DFT results

According to HSE06 (relaxed in HSE06), interstitial H in non-crystalline Sn-Zn oxide of metal ratio Sn:Zn = 2:1 (remark: a learned potential made the glass; not checked against measurements; some of its traps are shallow in r2SCAN, and may ionise in a larger cell) has a standard deviation over sites of the energy as a hydroxyl beside two trapped electrons less that as a hydride (charge -1) of 0.59 eV.

According to r2SCAN meta-GGA, interstitial H in amorphous Ga-Sn-Zn-O with an Ga:Sn:Zn atomic ratio of 1:2:4 (remark: a learned potential made the glass; not checked against measurements) has a standard deviation over sites of the energy as a hydroxyl beside two trapped electrons less that as a hydride (charge -1) of 0.41 eV.

According to r2SCAN meta-GGA, interstitial H in non-crystalline In-Nb oxide of metal ratio In:Nb = 5:1 (remark: a learned potential made the glass; not checked against measurements; some of its traps are shallow in r2SCAN, and may ionise in a larger cell) has a standard deviation over sites of the energy as a hydroxyl beside two trapped electrons less that as a hydride (charge -1) of 0.34 eV.